Calculated properties

crystal  symmetry  case  theory  remark  result
m-ZrO<sub>2</sub>(010) with TiN(001) top and bottom electrodes and 5.5 additional O atoms per nm²  -  Zr atom (bonded to 8 O at 2.10 to 2.53 Å; bonded to the added O; 2.9 Å into the monoclinic ZrO2(010) from the electrode's outer plane) at interstitial O (2.5 Å into the monoclinic ZrO2(010) from the electrode's outer plane) in a stack  r2SCAN ΔSCF  atoms' shifts narrowly missed their lab check; one small model of the interface; includes a wider rearrangement of the stack; atoms move off their sites; a final state screened by an electron from the metal, up to 1 eV under the poorly screened one; the oxide's binding energies are probably too high  ΔBE (Zr 3d, Fermi-referenced solid minus vacuum-referenced ZrF<sub>4</sub> gas) -8.78 eV
m-ZrO<sub>2</sub>  -  C at an interstitial site (C<sub>i</sub>), M<sub>tot</sub> = 0 μ_B at q = 0, M<sub>tot</sub> = 1 μ_B at q = -1, metastable state at q = 0  DD-r2SCAN + one-dimensional multiphonon theory with HSE06 coupling  one charge is never the lowest (negative U); a lower electronic state was found; such values missed their lab check badly, and real capture can be far faster  σ<sub>n</sub> (direct multiphonon, 300 K, q = 0) 1.8e-15 cm²
h-BN  P63/mmc  Si on B's site next to interstitial H, at the measured lattice, charge +1, spin 1/2, about Cs symmetry, nucleus: H with 1 N at 1.03 Å, part of the defect, 2.24 Å from the atom with the most spin  HSE06  this charge is never the stable one  isotropic ¹H HFCC a<sub>iso</sub> 26.2 MHz; T(¹H) (A∥ = A<sub>iso</sub> + 2T) 3.02 MHz; site spin magnetisation (Voronoi-cell integration) 0.020 electrons; PAW-sphere s spin population of the atom 0.006 electrons; l = 1 component of the spin population in the atom's PAW sphere 0.001 electrons
reaction SiCl4* → SiCl3* + Cl* on Si-terminated C54-TiSi2(111) precovered with 3.3 (Cp) per nm²  -  slab area 1.82 × 10⁻¹⁴ cm² per cell  r2SCAN+rVV10//rev-vdW-DF2  the same calculation in rev-vdW-DF2 missed its lab check on clean surfaces' barriers  intrinsic activation energy of the surface step, from the adsorbed reactant 1.43 eV; E<sub>a</sub>,app (from the gas-phase reactant) 1.00 eV
β-Si<sub>3</sub>N<sub>4</sub>(0001) slab with 6.0 NH<sub>2</sub> and 6.0 NH surface sites per nm²  -  reaction N-Ti(NH2)(NMe2)2* + NH3 → N-Ti(NH2)2(NMe2)* + HNMe2 (co-reactant's ligand exchange; following N-H* + Ti(NMe2)4 → N-Ti(NMe2)3* + HNMe2 and then N-Ti(NMe2)3* + NH3 → N-Ti(NH2)(NMe2)2* + HNMe2; the grafted Ti is bonded to one NH of the surface), simulation box cross-sectional area: 1.50 nm2  transition-state theory on HSE06-D3(BJ)//r2SCAN+rVV10 with a CCSD(T) cluster correction  r2SCAN+rVV10 missed its lab check on barriers  base-10 log of the elementary-step rate constant, in s⁻¹, from the adsorbed initial state at 300 °C 3.7; base-10 log of the elementary-step rate constant, in s⁻¹, from the adsorbed initial state at 400 °C 5.0
aqueous etch step in which water breaks the Si-O bond of the Ti-silicate cluster SiF<sub>3</sub>-OTi(OH)<sub>3</sub> with the aid of H<sub>3</sub>PO<sub>4</sub>  -  3 added explicit waters, c(etchant) = 1 mol/L, along the associative path  LC-ωPBE-D3(BJ)/SMD//B3LYP-D4  this method missed its lab check; includes the metal's uptake of water; the metal may hold too few waters; forms with a further bridge, which can be much lower, were left out  Gibbs free energy of the reactant complex relative to the separated reactants at 25 °C -10.7 kJ mol⁻¹; activation free energy from the separated reactants to the first transition state (Si–O bond formation) at 25 °C 17.7 kJ mol⁻¹; ΔG(INT1, adduct) at 25 °C relative to separated reactants 2.6 kJ mol⁻¹; G<sub>rel</sub> of the 2nd TS (H transfer, 25 °C, reference: reactants at infinite separation) 2.0 kJ mol⁻¹; G(INT2, adduct) − G(separated reactants) at 25 °C -10.7 kJ mol⁻¹; relative Gibbs energy of the third transition state (Si-O bond formation, 25 °C, separated reactants = 0) 20.3 kJ mol⁻¹
amorphous In-Ga-Zn oxide (In:Ga:Zn = 2:1:1)  -  O atom (bonded to 2 Ga and 1 Zn; to 2 Ga and 2 Zn without the defect; 2.45 Å from the defect) at an O vacancy holding two H (charge +2; as one H on metal and a hydroxyl; the missing O was bonded to 1 In, 2 Ga and 1 Zn; nearest metals Ga at 1.7 Å, Zn at 2.0 Å, In at 2.2 Å, Ga at 2.9 Å and In at 3.8 Å)  HSE06 on r2SCAN geometries  such values missed their lab check; a learned potential made the glass  ¹⁷O quadrupolar coupling constant C_Q 5.05 MHz
α-quartz SiO<sub>2</sub>(10-10) bearing 7.6 vicinal Si-OH per nm²  -  Si atom (in SiH3; bonded to 3 H, and to O of the surface) of the adsorbed product of the step O-H* + SiH3(NiPr2) → O-SiH3* + HNiPr2, at a coverage of 0.76/nm²  HSE06 ΔSCF on r2SCAN+rVV10 geometries  not checked against measurements; the product may have lower forms  Si 2p3/2 XPS chemical shift vs. the Si atom bonded to 3 H and N in the free SiH<sub>3</sub>(NiPr<sub>2</sub>) molecule 0.99 eV
AlN(10-10) surface with every top-layer Al capped by one NH<sub>2</sub> and every top-layer N capped by one H  -  reaction N-AlMe(OiPr)* + N2H4 → N-Al(OiPr)(NHNH2)* + CH4 (co-reactant's ligand exchange; following N-H* + AlMe2(OiPr) → N-AlMe(OiPr)* + CH4; the grafted Al is bonded to one N and one NH2 of the surface), slab model with a 0.93 nm² lateral cell  rev-vdW-DF2//r2SCAN+rVV10  r2SCAN+rVV10 missed its lab check on barriers; a higher saddle may lie on the way; a lower path may exist  transition-state energy relative to the adsorbed state 1.61 eV; TS energy vs. separated reactants 1.09 eV; ΔE‡_rev (adsorbed products) 1.87 eV; effective energy barrier including the desorption step (largest climb from any state to any later state) 1.61 eV
gas-phase insertion MoH2(EtCp)2 + SiH2 → MoH(EtCp)2(SiH3)  -  -  transition-state theory with Eckart tunneling on PW6B95-D3(BJ)//ωB97X-D3(BJ)  the same calculation in ωB97M-V missed its lab check on rates; in ωB97M-V at 300 °C it's limited by collisions, so only an upper bound; overstated, as the saddle lies below the reactants; may be far slower at low pressure  log10(k<sub>∞</sub>/cm³ molecule⁻¹ s⁻¹) at 100 °C -9.4; log10(k<sub>∞</sub>/cm³ molecule⁻¹ s⁻¹) at 200 °C -9.3; log10(k<sub>∞</sub>/cm³ molecule⁻¹ s⁻¹) at 300 °C -9.3; log10(k<sub>∞</sub>/cm³ molecule⁻¹ s⁻¹) at 400 °C -9.2
tungsten substituting for Si at the Σ5 (310)[001] symmetric tilt grain boundary in fluorite CoSi<sub>2</sub>  -  number of solute atoms per unit GB area = 1.12 nm⁻²  r2SCAN  a lower structure may exist  minimum W-Si distance 2.43 Å; minimum W-Co distance 2.55 Å; net Bader charge of the W solute atom 0.50 e; extra boundary-normal displacement of the grains compared with the clean boundary (positive = expansion) -0.04 Å
Ti2AlC  P63/mmc  Li migration by the vacancy mechanism, on Al's site, paired with a vacancy of Al  PBEsol on r2SCAN geometries  the same calculation in r2SCAN missed its lab check; a structure wasn't relaxed in its final electronic state  activation energy of diffusion at a fixed vacancy concentration 0.79 eV
gas-phase ligand-exchange reaction ScBr<sub>3</sub> + SiH(CH<sub>3</sub>)<sub>3</sub> → ScHBr<sub>2</sub> + SiBr(CH<sub>3</sub>)<sub>3</sub>  -  -  collision-limit rate theory on ωB97M-V//ωB97X-D3(BJ)  not checked against measurements; no saddle was found, and the real rate may be far lower  log10 of the upper-bound bimolecular rate constant in cm³/(molecule·s) at 100 °C (high-pressure limit) -23.2; log10 of the upper-bound bimolecular rate constant in cm³/(molecule·s) at 200 °C (high-pressure limit) -20.0; log10 of the upper-bound bimolecular rate constant in cm³/(molecule·s) at 300 °C (high-pressure limit) -17.9; log10 of the upper-bound bimolecular rate constant in cm³/(molecule·s) at 400 °C (high-pressure limit) -16.4
ordered Hf<sub>0.5</sub>Zr<sub>0.5</sub>O<sub>2</sub>  Pc  Ti on the Hf site (Ti<sub>Hf</sub>), spin-polarized, total moment 0 μB at charge state 0 and 1 μB at charge state -1  HSE06  the host also self-traps holes; such barriers missed their lab check, and real ones can be far lower  classical thermal barrier for hole capture from the 1D configuration-coordinate model, starting charge state -1 2.23 eV; non-radiative hole-capture barrier by Marcus theory, starting from charge state -1 1.55 eV
clean platinum (111) surface  -  ordered monolayer of the phosphonic acid C4H11O3P (R-PO(OH)2 → RPO3* + H2, R = butyl)  rev-vdW-DF2  this kind of calculation missed its lab check  optimal packing density among 3.75, 4.28 and 5 (lowest energy per molecule) 4.28 molecules/nm²
hydroxylated α-Al2O3(0001), with 15.3 bridging OH per nm²  -  reaction O-H* + O-Y(OH)2* → (O)2Y(OH)* + H2O (condensation; following O-H* + YCp3 → O-Y(C5H5)2* + CpH and then O-Y(C5H5)2* + H2O → O-Y(C5H5)(OH)* + CpH and then O-Y(C5H5)(OH)* + H2O → O-Y(OH)2* + CpH; the grafted Y is bonded to one O and two OH of the surface), 1.37 nm² cell  transition-state theory on r2SCAN+rVV10  not checked against measurements; the products lie above the transition state  log₁₀(k/s⁻¹) for barrier crossing at 100 °C 4.9; log₁₀(k/s⁻¹) for barrier crossing at 200 °C 6.5; log₁₀(k/s⁻¹) for barrier crossing at 300 °C 7.5; log₁₀(k/s⁻¹) for barrier crossing at 400 °C 8.3
amorphous In-Ga-O with In:Ga = 1:1  -  Ga atom (bonded to 4 O; to 5 O without the defect; 2.18 Å from the defect) at an O vacancy (charge +2; the missing O was bonded to 3 Ga; nearest metals Ga at 2.2 Å, Ga at 2.2 Å, Ga at 2.8 Å, Ga at 2.9 Å and Ga at 3.5 Å)  HSE06 on r2SCAN geometries  such values missed their lab check; a learned potential made the glass  ⁷¹Ga quadrupolar coupling constant C_Q 17.7 MHz
zincblende CdS  -  Sc on the Cd site (Sc<sub>Cd</sub>)  r2SCAN with HSE06 band edges  a further charge may be stable; this method missed its lab check  maximum stable charge state 1 e; lower end of the stable charge-state range 0.00 e
OH-covered monoclinic HfO<sub>2</sub>(-111) (2.3 terminal OH nm⁻², 2.3 bridging OH nm⁻²)  -  band of the Hf-O stretch of OH bonded to Hf (mixed with the motion of the slab's own bonds; one mode per cell) at the reacting site before the step O-H* + HfBr4 → O-HfBr3* + HBr, computational cell 1.3 nm² in area  r2SCAN+rVV10  less sure, as it couples to atoms that were held  contrib. of named motion to band 53 %
zirconium silicide (ZrSi<sub>2</sub>)  Cmcm  S at an interstitial site (S<sub>i</sub>), other low-lying configuration, S substitutes for a kicked-out Si, 3 Si and 4 Zr nearest neighbours, Si sublattice distorted, 0.42 Å off nearest ideal Si site  r2SCAN+rVV10 on rescaled r2SCAN geometries  not checked against measurements  energy relative to r2SCAN's most stable site (S next to 3 Si and 4 Zr, host Si displaced off the lattice sites), without zero-point energy 0.10 eV
Co  Fm-3m  Mn_Co-H_i pair, supercell of 108 sites, pair distance 1.84 Å, 4 shared host neighbours, H with 5 neighbouring Co  RPBE on rescaled r2SCAN geometries  not checked against measurements  pair binding energy (positive when binding is favorable) 0.063 eV
the aqueous oxidation of the Si-H bond of Si(OH)-H on an edge of a ten-atom cage cut from silicon and capped with H, as on a (100) face (a cluster model of silicon) by ClO⁻  -  3 further explicit waters, etchant at 1 mol/L, multistep oxidation  PBE0-D3(BJ)/SMD//B3LYP-D4  this method missed its lab check; the change with temperature is unreliable; only the oxidant's O transfer was searched, and its Cl transfer may be much faster  per-bond log10 TST rate (rate in s⁻¹) for 1 M etchant at T = 80 °C 3.9
surface reaction Ni(CH<sub>3</sub>)Cl_ads → NiCl_ads + CH<sub>3</sub>_ads on Ni<sub>2</sub>Al<sub>3</sub>(10-11), Al termination  -  -  harmonic transition-state theory on r2SCAN+rVV10//rev-vdW-DF2  the same calculation in rev-vdW-DF2 missed its lab check on barriers; the saddle has no imaginary mode on a rigid slab  lg(k<sub>fwd</sub>/s⁻¹) at 200 °C 9.1; lg(k<sub>fwd</sub>/s⁻¹) at 300 °C 9.7; lg(k<sub>fwd</sub>/s⁻¹) at 400 °C 10.1; log10 k<sub>b</sub> (s⁻¹ per site, unit coverages) at 300 °C 6.9
V_N–2F complex near the Si<sub>2</sub>N<sub>2</sub>O/Si(001) interface  -  Si side of interface 1, d = 0.2 Å  HSE06  one site in one model; the defect moves or rebonds away from this site; not checked against measurements  passivation reaction energy ΔE<sub>r</sub> (products minus reactants, F<sub>2</sub> molecules as the atom reservoir, E<sub>F</sub> at mid-gap of Si) -9.04 eV; passivation reaction energy (negative if exothermic) from 2 HF, releasing H2 (Fermi level at mid-gap of Si) -3.23 eV
atomic H adsorbed on Al-terminated D023-ZrAl3(110)  -  -  RPBE//rev-vdW-DF2  the same calculation in rev-vdW-DF2 missed its lab check  formation energy w.r.t. H<sub>2</sub> gas -0.18 eV
CH<sub>3</sub>OH(ads) → CH<sub>3</sub>O(ads) + H(ads) on Ru(0001) at a F precoverage of 11.8 nm⁻²  -  slab area 1.02 × 10⁻¹⁴ cm² per cell  optB88-vdW//rev-vdW-DF2  the same calculation in rev-vdW-DF2 missed its lab check on clean surfaces' barriers; the barrier may be too high, as the path starts above the reactants' lowest state  intrinsic activation energy of the surface step, from the adsorbed reactant 2.09 eV; reverse barrier referenced to the products adsorbed separately 1.12 eV; E<sub>a</sub>,app (from the gas-phase reactant) 0.61 eV; coverage-induced shift of the transition-state energy from its clean-surface value, both relative to the gas phase 0.61 eV
amorphous In-Ga-Zn oxide (In:Ga:Zn = 2:1:3)  -  In atom (with a share of the trapped electrons; neighbours O at 2.08, 2.30, 2.30, 2.37 and 2.51 Å; nearest metal In at 2.72 Å; 4.16 Å from the defect) at interstitial H (charge -1; as a hydroxyl; nearest metals Ga at 2.3 Å, Zn at 2.6 Å, Ga at 2.6 Å, In at 2.8 Å and In at 2.8 Å)  HSE06 on r2SCAN geometries  such values missed their lab check, which had only other elements; a learned potential made the glass; metals trap two of the electrons, and in HSE06 such forms are almost never as stable as charge +1; includes a lasting rearrangement of the glass  ¹¹⁵In C_Q -466 MHz; asymmetry parameter η of the electric field gradient tensor 0.33
bare GaAs(110)  -  N atom (bonded to 2 C and Zr, and to Ga of the surface) of intact adsorbed ZrCp(NMe2)3, coverage 0.74 per nm²  r2SCAN ΔSCF on r2SCAN+rVV10 geometries  its lab check passed, but had no case like this  BE(N 1s) relative to E<sub>vac</sub> of the surface prior to adsorption (single-line experimental calibration) 403.23 eV
•Si(Si)_3 with added O near the interface between nitrided SiO<sub>2</sub> and Si(001)  -  Si side of interface 1, d = 1.4 Å  TASK  one site in one model; a lower structure may be missing; the passivant also bonds to other atoms; the defect moves or rebonds away from this site; the same calculation in HSE06 missed its lab check  0/-1 trap level above the silicon valence band edge 0.04 eV
wurtzite GaN  -  Mg–Be complex (Mg<sub>Ga</sub>–Be<sub>i</sub>), charge +1, Cs symmetry, local vibrational mode: the 4th highest of 8, in a phonon gap  r2SCAN  its lab check passed, but had no case like this  harmonic vibrational frequency 501 1/cm
a-InGaZnO (In:Ga:Zn = 1:1:2)  -  In atom (neighbours O at 2.09, 2.12, 2.14, 2.16 and 2.37 Å; nearest metal Ga at 3.08 Å; 4.77 Å from the defect) at an O vacancy with one H 4.7 Å away (charge 0; as H on metal; the missing O was bonded to 1 In and 2 Zn; the metals nearest to the vacant site are In at 1.6 Å, Zn at 2.2 Å, Zn at 2.4 Å, Zn at 3.1 Å and Ga at 3.4 Å)  r2SCAN  not checked against measurements; a learned potential made the glass; it may ionize in a larger cell; this method's Ga and In couplings were 30 to 70% too small in two measured radicals; the isotropic part lacks core polarization; this form is never the stable one in HSE06  ¹¹⁵In hyperfine tensor average (A<sub>xx</sub> + A<sub>yy</sub> + A<sub>zz</sub>)/3 316 MHz; smallest-magnitude eigenvalue of the In-115 hyperfine matrix 311 MHz; ¹¹⁵In hyperfine coupling tensor principal component (intermediate in magnitude) 312 MHz; ¹¹⁵In hyperfine interaction along the principal axis of strongest coupling 325 MHz
bare Ir(111)  -  surface Ir atom (bonded to 9 Ir, and to Cl of the adsorbate; level with the adsorbate-free surface's top heavy atom; one of 5 alike) beside the adsorbed product of the step WCl5 → WCl4* + Cl*, coverage 0.98 per nm²  r2SCAN on r2SCAN+rVV10 geometries  the product may have lower forms  Bader charge on Ir in the ground state 0.06 e; atoms-in-molecules (AIM) charge on Ir with the core vacancy present and its charge counted -0.10 e; initial-state ΔBE(Ir 4f7/2) range across like atoms (max − min) 0.13 eV